First-principles data

[GGA-PBEsol] orthorhombic MnRu₅ (Amm2): lattice parameter a = 4.196 angstrom, length of lattice vector b = 2.667 angstrom, c-axis lattice parameter = 13.81 angstrom, D_calc = 12.04 g/cm^3, mean nearest-neighbour (NN) spacing = 2.591 angstrom, average distance from Ru to its 12 nearest neighbors = 2.636 angstrom
[r²SCAN] monoclinic In₆AlAs₆Sb (Cm), tin-on-arsenic substitution (SnAs) (site 2 of 6), substitution level 1/18: lattice parameter a = 7.487 angstrom, length of lattice vector b = 4.323 angstrom, c-axis lattice parameter = 25.08 angstrom, average bond length at the dopant site (4 nearest neighbors) = 2.742 angstrom, change in cell volume per atom = 0.827 %
[GGA-PBEsol] trigonal Cr₃W₄CN₆ (P3m1), vanadium-on-tungsten substitution (site 3 of 4), doped with 25% vanadium: lattice parameter a = 2.777 angstrom, c-axis lattice parameter = 18.86 angstrom, average bond length at the dopant site (6 nearest neighbors) = 2.092 angstrom, change in cell volume per atom = -2.511 %
[r²SCAN] orthorhombic Al₃PAs₂ (Imm2), germanium-on-aluminum substitution (GeAl) (next to 2 As and 2 P), substitution level 1/15: lattice parameter a = 3.982 angstrom, length of lattice vector b = 11.91 angstrom, c-axis lattice parameter = 5.607 angstrom, average bond length at the dopant site (4 nearest neighbors) = 2.496 angstrom, change in cell volume per atom = 0.592 %
[r2SCAN+D3(BJ)] trigonal Bi₂Sb₄Se₃Te₆ (P3m1), magnesium-on-bismuth substitution (MgBi) (next to 6 Te), substitution level 1/6: lattice parameter a = 4.211 angstrom, c-axis lattice parameter = 30.38 angstrom, average bond length at the dopant site (6 nearest neighbors) = 2.987 angstrom, change in cell volume per atom = -1.170 %
[r²SCAN] Ni3Si (Pm-3m), Be substituting for Ni, 1 in 24: lattice parameter a = 3.458 angstrom, average bond length at the dopant site (12 nearest neighbors) = 2.419 angstrom, change in cell volume per atom = -0.591 %
[r²SCAN] monoclinic In₂Ti₂O₇ (C2/m), sulfur-on-oxygen substitution (SO) (2-fold site), substitution level 1/21: lattice parameter a = 6.760 angstrom, length of lattice vector b = 9.050 angstrom, c-axis lattice parameter = 5.217 angstrom, average bond length at the dopant site (2 nearest neighbors) = 2.389 angstrom, change in cell volume per atom = 2.675 %
[r²SCAN] tetragonal MgNi₂In (P4/mmm): lattice parameter a = 4.236 angstrom, c-axis lattice parameter = 3.204 angstrom
[r²SCAN] tetragonal FeCo₂Pt₃Ni₂ (P4mm): lattice parameter a = 2.742 angstrom, c-axis lattice parameter = 13.60 angstrom, D_calc = 14.23 g/cm^3, mean nearest-neighbour (NN) spacing = 2.542 angstrom, minimum interatomic distance = 2.397 angstrom
[r²SCAN] triclinic ordered AlP₀.₅As₀.₅ (P1): lattice parameter a = 3.933 angstrom, length of lattice vector b = 6.813 angstrom, c-axis lattice parameter = 13.51 angstrom
[r²SCAN] trigonal ordered Zr₀.₂₅Ti₀.₇₅V₂ (P3m1), tantalum-on-titanium substitution (Ta_Ti) (next to 1 Ti, 12 V and 3 Zr), substitution level 1/9: lattice parameter a = 5.066 angstrom, c-axis lattice parameter = 8.187 angstrom, average bond length at the dopant site (16 nearest neighbors) = 2.987 angstrom, change in cell volume per atom = 0.177 %
[rVV10] triclinic H₄CdCN₂OCl₂ (P-1): lattice parameter a = 3.803 angstrom, length of lattice vector b = 8.078 angstrom, c-axis lattice parameter = 9.670 angstrom